Computed values

We ran r2SCAN on ZnO (space group #71) and found that its ρ is 6.22 g/cm³, its decomposition energy ΔEd (compound minus competing phases) is 130 meV atom⁻¹ and its cohesive energy of the solid is 3.66 eV/atom. In experiments on ZnO (P63mc), the cohesive energy is 174 kcal/mol, or 3.77 eV per atom. In experiments on ZnO (zincite, P63mc), the density is 5.68 g/cm³ (specific gravity).
We ran r2SCAN on WNb11Ga3MnO36 (space group #1) and found that its elastic shear modulus is 49 GPa and its modulus of elasticity in tension is 126 GPa.
We ran r2SCAN on LaTiClF6 (space group Pnma) and found that its bulk modulus B is 68 GPa.
When NiAs-type MgTe (space group #194) is calculated with r2SCAN, the ρ is 4.79 g/cm³, the decomposition energy ΔEd (compound minus competing phases) is 58 meV atom⁻¹ and the cohesive energy of the solid is 2.99 eV/atom. Experimentally, MgTe (phase not stated) has a cohesive energy of 571 kJ/mol, or 2.96 eV per atom (heats of formation). Experimentally, MgTe (wurtzite, P63mc) has a density of 3.85 g/cm³.
We ran HSE06 on Ta2FeCoSiSb (space group Pmn21) and found that its computed minimum direct energy gap is 2.05 eV.
We ran r2SCAN on Ta8KC4Se8 (space group #164) and found that its ρ is 8.22 g/cm³, its decomposition energy ΔEd (compound minus competing phases) is -11 meV atom⁻¹, its cohesive energy of the solid is 6.44 eV/atom and its N(EF) is 0.27 per eV per atom.
When Pb2PoO6 (space group #162) is calculated with HSE06, the computed band gap Eg is 1.73 eV.
When CsTiVW7Si18N36 (space group P-6m2) is calculated with r2SCAN, the formation energy from the elements is -1.14 eV/atom.